DFT results

AlN (aluminum nitride), Ti(Al)–Li(Al), charge +1, spin 1, about C1 symmetry, nucleus: N with 3 Al at 1.89 to 1.90 Å and 1 Li at 2.28 Å, 3.45 Å from the atom with the most spin by r2SCAN on HSE06 geometries (remark: the ground state is unsure) => ¹⁴N NQCC 4.91 MHz, spin density integrated over the atom's Voronoi cell 0.671 electrons
GaN (gallium(III) nitride), Cd(Ga)–Ca(Ga), charge -1, spin 1/2, about Cs symmetry, nucleus: N with 3 Ga at 1.90 to 1.91 Å and 1 Cd at 2.16 Å, 3.34 Å from the atom with the most spin, mean of 2 alike by r2SCAN on HSE06 geometries => ¹⁴N NQCC -0.67 MHz, spin density integrated over the atom's Voronoi cell 0.050 electrons